DFT results

r²SCAN run on D03 Fe3Al (remark: without LO-TO splitting) finished: top zone-centre optical mode = 355 1/cm
GGA-PBE run on VNbC2 in P-6m2, -4.5% biaxial strain in the (0001) plane, other dimensions held finished: net magnetic moment μ = 0.12 μB per atom
HSE06@PBE run on rhombohedral LaLuAl2O6 in R32, no. 155 finished: calculated E_g = 7.01 eV
GW (G0W0@PBEsol) run on tetragonal ordered Zr0.5Hf0.5O2 in P-4m2, no. 115, -2% (001) biaxial strain finished: calculated minimum direct energy gap = 6.151 eV
rev-vdW-DF2 run on trigonal WTiS2Se2 in P3m1, no. 156 finished: ρ = 6.400 g/cc, mean nearest-neighbour distance = 2.462 Å, cell parameter a = 3.345 Å, lattice constant c = 12.15 Å, average of the 6 shortest interatomic distances from the Ti site = 2.470 Å
GGA-PBEsol run on monoclinic ordered Cd0.75Zn0.25Se in Cm, no. 8, -2% (010) biaxial strain finished: directionally averaged hole effective mass (harmonic mean) = 0.195 m_e, energy difference ΔE with respect to the unstrained lattice = 5.363 meV/atom, avg. in-plane stress (+ = tension) = -1.454 GPa
HSE run on CsTlTiF6 in P3m1 finished: calculated minimum direct energy gap = 5.467 eV
r2SCAN+rVV10 run on NbHfSTe3 in P3m1 finished: ΔE_f = -0.88 eV atom⁻¹